Simulation summary

| compound | system | theory | remark | result |
|---|---|---|---|---|
| gaseous V(O)Me3 | name: trimethyloxovanadium | ωB97M-V without VV10//ωB97X-D3(BJ) | - | dipole moment 2.29 D |
| amorphous Si3N4 with surface densities of 4.3 NH2 and 4.3 NH per nm² | reaction NH2* + EtSH → SEt* + NH3 (EtSH = ethanethiol), 1.16 nm² slab cell, gas phase at 10 Pa | transition-state theory on ωB97M-V//r²SCAN+rVV10 | r2SCAN+rVV10 missed its lab check on sticking probabilities; its edge-sharing tetrahedra may be unusually reactive; one patch of a glass that a learned potential made; the slab has a lower form | log10 of the net rate per site in s⁻¹, ignoring competing reactions (150 °C) -7.9; log10 of the net rate per site in s⁻¹, ignoring competing reactions (250 °C) -6.5; log10 of the net rate per site in s⁻¹, ignoring competing reactions (350 °C) -5.5; log10 of the net rate per site in s⁻¹, ignoring competing reactions (450 °C) -4.8 |